1. CaVNiAs2 (space group I-4m2): N12 ΔEf -0.7 eV per atom
2. zinc titanium tin oxide (Zn2TiSnO6) (space group R3): N12 ΔEf -1.9 eV per atom
3. Cd5S2Se2Te (space group R3m): vdW-DF-C09 ΔEf -0.5 eV per atom
4. ScNbMn2 intermetallic (space group P4/mmm): r2SCAN+rVV10 ΔEf 0.0 eV per atom
5. iridium platinum silicide (IrPtSi) (space group F-43m): vdW-DF3-opt2 ΔEf -0.6 eV per atom
6. Cd4SSe2Te (space group Pmm2): mBEEF (remark: doubtful: it includes the strain energy of another functional's geometry) ΔEf -0.7 eV per atom
7. Sr3BAsO3 (space group P63/mmc): PBEsol ΔEf -2.4 eV per atom
8. lithium zinc hydride (LiZnH3) (space group R-3c): RPA@r2SCAN ΔEf -0.1 eV per atom